formula	system	theory	remark	Mo 3d5/2 core-level binding energy relative to EF (calibrated against one experimental peak) [eV]	EB(Mo 3d5/2) − EB(substrate Mo 3d5/2) [eV]
bare Mo(110)	surface Mo atom (bonded to 10 Mo, and to Cl and Ti of the adsorbate; 0.1 Å above the adsorbate-free surface's top heavy atom; one of 3 alike) beside the adsorbed product of the step TiCl3* → TiCl2* + Cl* (earlier: TiCl4 dissociates at its bond to Cl), coverage 0.89 per nm²	RPBE ΔSCF on r2SCAN+rVV10 geometries	its lab check passed, but had no case like this; the product may have lower forms	227.74	-0.16